Calculated properties

Formula  System  Theory  Remark  Result
OH-terminated amorphous HfO2 (6.7 OH nm⁻²)  reaction O-H* + Hf(NMe2)4 → O-Hf(NMe2)3* + HNMe2 (Hf(NMe2)4 = tetrakis(dimethylamido)hafnium) at a full inhibitor layer of pinacolborane (bound by HBpin + H* → BC6H12O2* + H2; 3.3 per nm²), less one molecule per cell,, 1.19 nm² slab cell, gas phase at 10 Pa  transition-state theory on HSE06-D3(BJ)//r2SCAN+rVV10  not checked against measurements; a surface atom is drawn up, over an unknown barrier; an unconfirmed saddle; one patch of a glass that a learned potential made; with estimated vibrations  log10 k_fwd (k_fwd in s⁻¹, adsorbed reactant) at 250 °C -19.5
bare Cu(100)  reaction Ru(tmm)(CO)3 → Ru(tmm)(CO)2* + CO* (Ru(tmm)(CO)3 = tricarbonyl(trimethylenemethane)ruthenium) at a full inhibitor layer of butanethiol (bound by BuSH → C4H9S* + ½ H2; 5.9 per nm²), less one molecule per cell,, 1.01 nm² cell, gas at 10 Pa  transition-state theory on optB88-vdW//r2SCAN+rVV10  not checked against measurements; a product has no bond to the surface, and might desorb; the reference layer relaxed to a lower form; with estimated vibrations  log k_b (base 10, backward reaction, s⁻¹) at 250 °C 11.9